Computed values

Crystal, Space group, Case, Functional, Result
InGaAlP3, "Imm2, orthorhombic", -, DFT-PBEsol, lowest zone-center optical phonon frequency (negative if imaginary) 73.70 cm^-1; mean electronic dielectric constant ε∞ 9.984; average κL at 300 K 31.06 W/m·K; direction-averaged lattice contribution to the thermal conductivity at 300 K with every element isotopically pure 31.45 W/m·K; long-wavelength index of refraction (isotropic average) 3.160
MgScIrNi, "F-43m, cubic", -, DFT-HSE06, lowest zone-center optical phonon frequency (negative if imaginary) 146.1 cm^-1
RuNiCu2Al4, "Pmmm, orthorhombic", -, DFT-PBEsol, lowest zone-center optical phonon frequency (negative if imaginary) 106.6 cm^-1; λe-ph 0.350; mean free path le of conduction electrons at 300 K 12.23 nm
LiScAuGa, "F-43m, cubic", -, DFT-PBEsol, lowest zone-center optical phonon frequency (negative if imaginary) 144.2 cm^-1; mean electronic dielectric constant ε∞ 20.32; average κL at 300 K 6.476 W/m·K; direction-averaged lattice contribution to the thermal conductivity at 300 K with every element isotopically pure 6.530 W/m·K; long-wavelength index of refraction (isotropic average) 4.508; extraordinary minus ordinary refractive index 0.000
Hg5Se2Te3, R3m, "+1.5% uniaxial strain along [1-100], other dimensions held", Stillinger-Weber (force field), lowest zone-center optical phonon frequency (negative if imaginary) 22.57 cm^-1
InGaBP3, "P63mc, hexagonal", -2% biaxial strain parallel to (0001), DFT-r2SCAN, lowest zone-center optical phonon frequency (negative if imaginary) 41.76 cm^-1
KNaLi2Te2, "P4mm, tetragonal", -, PET-MAD-S 1.6 (machine-learned potential), lowest zone-center optical phonon frequency (negative if imaginary) 69.41 cm^-1
Ag2CdSnS3Se, "Cm, monoclinic", -, HISS, lowest zone-center optical phonon frequency (negative if imaginary) 42.24 cm^-1
Hf3B4, "Immm, orthorhombic", -, PET-OMat-S (machine-learned potential), lowest zone-center optical phonon frequency (negative if imaginary) 139.6 cm^-1
MgMo2Au3, "P4/mmm, tetragonal", -, DFT-PBEsol, lowest zone-center optical phonon frequency (negative if imaginary) 55.91 cm^-1
VMoN2, Amm2, -, PET-OMat-S (machine-learned potential), lowest zone-center optical phonon frequency (negative if imaginary) 210.4 cm^-1
β-HfMo2O8, C2/c, "+3% uniaxial strain along [100], other dimensions held", DFT-r2SCAN, lowest zone-center optical phonon frequency (negative if imaginary) 67.98 cm^-1
SnSi4Ge5, R3m, -, DFT-r2SCAN, lowest zone-center optical phonon frequency (negative if imaginary) 46.09 cm^-1
MgZn4SeTe4, "R3m, rhombohedral", -, DFT-PBEsol, lowest zone-center optical phonon frequency (negative if imaginary) 25.74 cm^-1
CdHg2Zn2Se5, "R3m, rhombohedral", -, DFT-r2SCAN, lowest zone-center optical phonon frequency (negative if imaginary) 17.77 cm^-1
SrCaSn2N4, "P4mm, tetragonal", -, r2SCAN+D3(BJ)-ATM, lowest zone-center optical phonon frequency (negative if imaginary) 53.46 cm^-1; mean electronic dielectric constant ε∞ 6.090; long-wavelength index of refraction (isotropic average) 2.468
PbSi6C7, "I-4m2, tetragonal", -, PET-OMAD-S (machine-learned potential), lowest zone-center optical phonon frequency (negative if imaginary) 92.07 cm^-1; average κL at 300 K 131.1 W/m·K; lattice contribution to the thermal conductivity normal to the c axis at 300 K 181.2 W/m·K; direction-averaged lattice contribution to the thermal conductivity at 300 K with every element isotopically pure 144.2 W/m·K
MnCoNi4, Pmm2, at 20 GPa, DFT-PBEsol, lowest zone-center optical phonon frequency (negative if imaginary) 125.2 cm^-1
CsNa2BiBr6, "R3, rhombohedral", "+2.4% equibiaxial strain in (0001), other strain components zero", DFT-PBEsol, lowest zone-center optical phonon frequency (negative if imaginary) 28.84 cm^-1; mean electronic dielectric constant ε∞ 3.362; long-wavelength index of refraction (isotropic average) 1.834; extraordinary minus ordinary refractive index -0.017
FrYTe2, "P63/mmc, hexagonal", -, DFT-r2SCAN, lowest zone-center optical phonon frequency (negative if imaginary) 28.11 cm^-1; mean electronic dielectric constant ε∞ 5.898; long-wavelength index of refraction (isotropic average) 2.429; extraordinary minus ordinary refractive index -0.189
Ca4GeAs, "P4/mmm, tetragonal", -, DFT-PBEsol, lowest zone-center optical phonon frequency (negative if imaginary) 83.89 cm^-1; ab-plane electron-phonon resistivity at 300 K 34.98 μΩ-cm; e-ph resistivity at 300 K (I ∥ c) 29.75 μΩ-cm; λe-ph 0.179; mean free path le of conduction electrons at 300 K 9.686 nm
LaPdSi, "P-6m2, hexagonal", uniaxially strained by +2.4% along [1-100], PET-MAD-S 1.6 (machine-learned potential), lowest zone-center optical phonon frequency (negative if imaginary) 99.31 cm^-1
Fe5Ga, "C2/m, monoclinic", uniaxially strained by +1.6% along [010], DFT-r2SCAN, lowest zone-center optical phonon frequency (negative if imaginary) 122.2 cm^-1
Na3Cd2Cl7, "I4/mmm, tetragonal", -, r2SCAN+D3(BJ), lowest zone-center optical phonon frequency (negative if imaginary) -93.05 cm^-1; mean electronic dielectric constant ε∞ 2.787; long-wavelength index of refraction (isotropic average) 1.669; extraordinary minus ordinary refractive index -0.013
Hf2InN, "R-3m, rhombohedral", -, rev-vdW-DF2, lowest zone-center optical phonon frequency (negative if imaginary) 82.44 cm^-1
K2TlVSe4, "I-42m, tetragonal", at 1.5 GPa, DFT-r2SCAN, lowest zone-center optical phonon frequency (negative if imaginary) 43.59 cm^-1; mean electronic dielectric constant ε∞ 6.310; long-wavelength index of refraction (isotropic average) 2.512
YNbSi, "P4/nmm, tetragonal", -, PET-OMat-S (machine-learned potential), lowest zone-center optical phonon frequency (negative if imaginary) 122.5 cm^-1
MnSiO3, "R-3, rhombohedral", +0.8% biaxial strain parallel to (0001), MACE-MPA-0 (machine-learned potential), lowest zone-center optical phonon frequency (negative if imaginary) 165.4 cm^-1
BeCdSe2, "Cm, monoclinic", -, PET-OMat-S (machine-learned potential), lowest zone-center optical phonon frequency (negative if imaginary) 39.56 cm^-1
ScZrRhCu, "F-43m, cubic", "+2.25% equibiaxial strain in (001), other strain components zero", DFT-PBEsol, lowest zone-center optical phonon frequency (negative if imaginary) 67.95 cm^-1
CN, Pnnm, -0.5% biaxial strain in the (010) plane, DFT-r2SCAN, lowest zone-center optical phonon frequency (negative if imaginary) 307.2 cm^-1; average κL at 300 K 491.8 W/m·K; direction-averaged lattice contribution to the thermal conductivity at 300 K with every element isotopically pure 502.1 W/m·K
Ga4AlN2As3, "R3m, rhombohedral", +1% biaxial strain parallel to (0001), DFT-PBEsol, lowest zone-center optical phonon frequency (negative if imaginary) 45.79 cm^-1